[PBE+D3(BJ)] β-Si3N4 in P6_3/m, relaxed from P63/m: ΔE relative to I-43d = -58.03 meV/atom
[PBEsol] GaAlN2 in P3m1, biaxial ε_∥ = +2%, (0001) plane: directionally averaged hole effective mass (harmonic mean) = 0.610 mₑ, strain energy E_s = 11.40 meV/atom, average in-plane stress (tensile positive) = 8.233 GPa
[rev-vdW-DF2] SnZnSSe in P-6m2: length of lattice vector a = 3.883 Å, length of lattice vector c = 17.77 Å, theoretical density = 4.226 g/cm³, avg. NN distance r_NN = 2.497 Å
[WC] VTe2, free-standing 2D crystal (remark: doubtful): net spin moment = 0.20 Bohr magnetons per atom